Simulation summary

intermetallic RhPt$_2$Sn$_4$ (space group R$\bar{3}$m, rhombohedral) | mBEEF (remark: doubtful: it includes the strain energy of another functional's geometry) | formation enthalpy: -0.59 eV/atom
TmSb (space group Fm-3m), (001) surface, 12.2 Å film | PBEsol+U+SOC (remark: doubtful: the run may have ended in a false, metastable or unconverged electronic or spin state) | average DOS within approximately ±0.2 eV of the Fermi level: 1.354 states/eV per atom | largest atomic spin magnetic moment: 1.737 μ_B | magnitude of the largest atomic orbital magnetic moment: 3.054 μ_B